Calculated properties

bare Ru(0001), N atom (bonded to 2 H and C, and to Ru of the surface) of intact adsorbed BuNH2, coverage 0.99 per nm² by r2SCAN ΔSCF on r2SCAN+rVV10 geometries (remark: its lab check passed, but had no case like this) -> core-level N 1s binding energy (from the Fermi level, calibrated to one measured line) 399.73 eV
amorphous Si₃N₄ with areal densities of 4.3 × 10¹⁴ NH₂/cm² and 4.3 × 10¹⁴ NH/cm², surface N atom (bonded to H and Si, and to C of the adsorbate; 0.3 Å below the adsorbate-free surface's top heavy atom) beside reacted W(CO)6 (inserted into a surface Si-N bond), coverage 0.86 per nm² by r2SCAN ΔSCF on r2SCAN+rVV10 geometries (remark: its lab check passed, but had no case like this; one small patch, and a learned potential made the glass; the surface is metastable, as it has a lower form; other products may be lower) -> core-level N 1s binding energy (from the vacuum level of the adsorbate-free surface, calibrated to one measured line) 402.82 eV, core-level N 1s binding-energy shift (relative to the substrate's own line) 1.80 eV, initial-state part of the N 1s shift (relative to the substrate's own line) 1.60 eV, final-state (screening) part of the N 1s shift (relative to the substrate's own line) 0.20 eV
amorphous InGaZn₄O₇ with an amorphous HfO₂ overlayer, added N atom (bonded to 1 H at 1.02 Å, 1 Ga at 1.91 Å, 1 Zn at 2.02 Å and 1 Hf at 2.16 Å; 0.7 Å into the amorphous InGaZn4O7 from the interface) at an O vacancy with added NH (charge 0; 1.2 Å into the amorphous InGaZn4O7 from the interface) in a stack by HSE06 ΔSCF (remark: atoms' shifts narrowly missed their lab check; one small model of the interface) -> core-level N 1s binding energy (from the valence band maximum of amorphous InGaZn4O7, calibrated to one measured line) 394.79 eV
clean NiAl(110), N atom (bonded to H, N and C) of intact adsorbed benzotriazole, coverage 1.08 per nm² by PBEsol ΔSCF on r2SCAN+rVV10 geometries (remark: its lab check passed, but had no case like this) -> core-level N 1s binding energy (from the Fermi level, calibrated to one measured line) 401.11 eV
clean RuAl(110), N atom (bonded to N and O) of intact adsorbed N2O, coverage 1.00 per nm² by r2SCAN ΔSCF on r2SCAN+rVV10 geometries (remark: its lab check passed, but had no case like this; at best metastable, as a reacted form is lower) -> core-level N 1s binding energy (from the Fermi level, calibrated to one measured line) 399.20 eV
GaN(0001), with H on three in four of the top Ga atoms by PBEsol ΔSCF on r2SCAN+rVV10 geometries (remark: its lab check passed, but had no case like this; the slab has an unscreened polarization field) -> core-level N 1s binding energy (interior line, about 4 Å deep, from the vacuum level, calibrated to one measured line) 402.99 eV
amorphous HfO₂ bearing 6.7 OH groups per square nanometer, N atom (bonded to 2 N, and to Hf of the surface) of intact adsorbed benzotriazole, coverage 0.84 per nm² by PBEsol ΔSCF on r2SCAN+rVV10 geometries (remark: its lab check passed, but had no case like this; one small patch, and a learned potential made the glass; less sure, as electrons probably drifted into a level that the hole pulls down) -> core-level N 1s binding energy (from the vacuum level of the adsorbate-free surface, calibrated to one measured line) 405.58 eV
Si(100)-(2×1), with one Cl on each dimer atom, N atom (in C2H6N; bonded to 2 C, and to Si of the surface; N-C 1.46 Å, N-surface Si 1.71 Å) of reacted Sn(NMe2)4 (split into C4H12Cl2N2Sn (with Cl2 from the slab, with no bond to the surface) and 2 × C2H6N (on Si)), coverage 0.85 per nm² by HSE06 ΔSCF on r2SCAN+rVV10 geometries (remark: its lab check passed, but had no case like this; other products may be lower) -> core-level N 1s binding energy (from the vacuum level of the adsorbate-free surface, calibrated to one measured line) 403.37 eV
bare NiSi(010), in the setting Pnma, whose b is the shortest axis, N atom (bonded to 2 H and N, and to Si of the surface) of intact adsorbed N2H4, coverage 0.89 per nm² by RPBE ΔSCF on r2SCAN+rVV10 geometries (remark: its lab check passed, but had no case like this; the thin slab distorts; the surface is metastable, as it has a lower form; at best metastable, as a reacted form is lower) -> core-level N 1s binding energy (from the Fermi level, calibrated to one measured line) 401.47 eV
amorphous Al2O3 with 7.2 OH per nm², N atom (bonded to 2 C) of intact adsorbed 1,2,4-triazole, coverage 0.90 per nm² by PBEsol ΔSCF on r2SCAN+rVV10 geometries (remark: one small patch, and a learned potential made the glass; the surface is metastable, as it has a lower form) -> core-level N 1s binding energy (from the vacuum level of the adsorbate-free surface, calibrated to one measured line) 404.87 eV
amorphous SiO2 with 4.1 OH per nm², N atom (in a molecule with no bond to the surface; bonded to 2 C and Si; accepting an H bond from O; one of 2 alike) of intact adsorbed SiH(NMe2)3, coverage 0.69 per nm² by r2SCAN ΔSCF on r2SCAN+rVV10 geometries (remark: its lab check passed, but had no case like this; one small patch, and a learned potential made the glass; the surface is metastable, as it has a lower form) -> core-level N 1s binding energy (from the vacuum level of the adsorbate-free surface, calibrated to one measured line) 404.35 eV
clean TiN(100), surface N atom (bonded to 5 Ti, and to Hf of the adsorbate; 0.1 Å above the adsorbate-free surface's top heavy atom) beside the adsorbed product of the step HfCp(NMe2)3 → Hf(C5H5)(NMe2)2* + NMe2*, coverage 0.86 per nm² by PBEsol ΔSCF on r2SCAN+rVV10 geometries (remark: its lab check passed, but had no case like this; the program warned about the relaxation's electronic state; the product may have lower forms) -> core-level N 1s binding energy (from the Fermi level, calibrated to one measured line) 397.78 eV, core-level N 1s binding-energy shift (relative to the substrate's own line) 0.34 eV
pristine Mo(110), N atom (in C10H24MoN3; bonded to C and Mo, and to 2 Mo of the surface; one of 2 alike) of reacted Mo(NtBu)2(NMe2)2 (split into C10H24MoN3 (on Mo) and C2H6N (on Mo)), coverage 0.65 per nm² by r2SCAN ΔSCF on r2SCAN+rVV10 geometries (remark: its lab check passed, but had no case like this; other products may be lower) -> core-level N 1s binding energy (from the Fermi level, calibrated to one measured line) 397.58 eV
distorted, bare (100) slab of cubic TaN, surface N atom (bonded to 4 Ta, and to Al of the adsorbate; 0.3 Å above the adsorbate-free surface's top heavy atom) beside intact adsorbed AlCl3, coverage 0.65 per nm² by r2SCAN ΔSCF on r2SCAN+rVV10 geometries (remark: its lab check passed, but had no case like this; the thin slab distorts; the surface is metastable, as it has a lower form; the slab is probably too thin, so it may be 0.4 eV off) -> core-level N 1s binding energy (from the Fermi level, calibrated to one measured line) 397.71 eV, core-level N 1s binding-energy shift (relative to the substrate's own line) -0.71 eV, initial-state part of the N 1s shift (relative to the substrate's own line) -0.92 eV, final-state (screening) part of the N 1s shift (relative to the substrate's own line) 0.21 eV
clean AlN(101̄0), surface N atom (bonded to H and 3 Al; level with the adsorbate-free surface's top heavy atom) beside reacted H2 (split into H (on N) and H (on Al)), coverage 1.08 per nm² by r2SCAN ΔSCF on r2SCAN+rVV10 geometries (remark: its lab check passed, but had no case like this; other products may be lower) -> core-level N 1s binding energy (from the vacuum level of the adsorbate-free surface, calibrated to one measured line) 402.70 eV, core-level N 1s binding-energy shift (relative to the substrate's own line) 1.59 eV, initial-state part of the N 1s shift (relative to the substrate's own line) 0.96 eV, final-state (screening) part of the N 1s shift (relative to the substrate's own line) 0.63 eV
pristine Ir(111), N atom (bonded to 2 C and Si, and to Ir of the surface; one of 2 alike) of intact adsorbed SiMe2(NMe2)2, coverage 0.98 per nm² by PBEsol ΔSCF on r2SCAN+rVV10 geometries (remark: its lab check passed, but had no case like this) -> core-level N 1s binding energy (from the Fermi level, calibrated to one measured line) 399.70 eV